| Formula | Space group | Case | Method | Result |
|---|---|---|---|---|
| VRu3Si | Cmcm | - | r2SCAN | mean atomic volume 13 Å3/atom |
| Ag12TeO7 | R-3 | - | r2SCAN | mean atomic volume 15 Å3/atom |
| C12H18BBrN3P | P-1 | - | r²SCAN+rVV10 | shortest C–H bond length 1.08 Å; shortest H–B bond length 1.21 Å; minimum N–N interatomic distance 1.29 Å; shortest C–N bond length 1.35 Å; minimum C–C interatomic distance 1.38 Å; shortest C–P bond length 1.79 Å |
| Tl2Cu3Br8 | C2/m | - | r²SCAN+rVV10 | mean atomic volume 29 Å3/atom |
| IrCuZnGa | I-4m2 | - | r2SCAN | G 59.8 GPa; elastic modulus (E) 162 GPa; ν 0.35; density 12.2 g/cc; bulk modulus of elasticity 185 GPa; elastic anisotropy index Aᵁ 0.97 |
| Ti3RuPd2 | P4/mmm | - | r2SCAN | enthalpy of formation -0.6 eV/atom |
| YPd4Au3 | Pmma | - | r2SCAN | density of states at the Fermi energy 0.31 per eV per atom |
| Tl2CrBr4 | I4/mmm | - | r²SCAN+U+rVV10 | main component V_zz of the EFG tensor at Tl -5.05 ×10²¹ V/m²; η_Q(Tl) 0.00; main component V_zz of the EFG tensor at Cr 3.19 ×10²¹ V/m²; η_Q(Cr) 0.00; Cr NQCC (absolute value) 11.6 MHz; frequency of the uppermost Cr NQR line 5.79 MHz |
| K3(B12H12)Br | R-3m | - | r2SCAN | mean atomic volume 11 Å3/atom |
| Nb7Mo5 | Cmmm | - | r2SCAN | ⟨q_Bader⟩(Nb) 0.28 e; ⟨q_Bader⟩(Mo) -0.39 e |
| Mg5Rh6Zn | Immm | - | r2SCAN | mean atomic volume 14 Å3/atom |
| Y2Ni3Ga6 | P-62m | - | r2SCAN | enthalpy of formation -0.5 eV/atom |
| SrFeSn(PO4)3 | R-3 | - | r²SCAN+U shifted to the HSE06 gap | direct optical absorption onset E_onset at 1 μm⁻¹ 4.32 eV; calculated offset of the absorption onset above the band gap 0.02 eV; direct optical absorption onset E_onset at 10 μm⁻¹ 4.57 eV; optical absorption coefficient for vertical transitions at a wavelength of 589 nm 0.00 per μm; maximum theoretical PV efficiency for a 0.5-micrometer-thick absorber (direct absorption only) 0.0 % |
| Ba4PuN5 | I4 | - | r2SCAN | n-type DOS effective mass 14 m0; effective conduction band density of states (300 K) 1.3e+21 per cm³; energy difference from the first conduction band to the next with the same spin 0.12 eV; effective mass of holes 1.1 m0; density-of-states mass m_d* for holes 3.3 m0; valence band effective density of states N_v at 300 K 1.5e+20 per cm³ |
| Hf2FeNi9 | P4/mmm | - | r2SCAN | bulk modulus B_0 202 GPa |
| Y2IrAg | P4/mmm | - | r2SCAN | shortest Y–Ir bond length 2.97 Å; shortest Y–Ag bond length 3.15 Å |
| Yb4Os6O19 | I23 | - | r2SCAN | calculated energy gap 0.0 eV |
| Y2ScSnC | P4/mmm | 119Sn Mössbauer spectrum | r2SCAN | Sn Mössbauer isomer shift with respect to CaSnO3 or SnO2 1.65 mm/s; electric quadrupole splitting at the tin nucleus 0.52 mm/s; main component V_zz of the EFG tensor at Sn -6.22 ×10²¹ V/m²; η_Q(Sn) 0.00 |
| BaBi2 | C2/m | - | r²SCAN+rVV10 | calculated energy gap 0.0 eV |
| C3H3Br2Cu2N3 | P63mc | - | HSE06 | calculated min. direct gap 2.00 eV; bandgap calculated with spin–orbit coupling (SOC) 1.95 eV |
| UVB4 | Pbam | - | r2SCAN | G 211 GPa; elastic modulus (E) 483 GPa; ν 0.14; density 9.15 g/cc; bulk modulus of elasticity 224 GPa; elastic anisotropy index Aᵁ 0.47 |
| BiSb2 | C2/m | - | r²SCAN+rVV10 | interband ε_2 at 0.5 eV 5.6; interband ε_2 at 0.75 eV 6.3; interband ε_2 at 1 eV 7.9; interband ε_2 at 1.25 eV 11; interband ε_2 at 1.5 eV 18; interband ε_2 at 2 eV 28 |
| MnAl | I41/amd | - | r2SCAN | mean atomic volume 14 Å3/atom |
| Mn2Ni3Si | P63/mmc | - | r2SCAN | mean atomic volume 12 Å3/atom |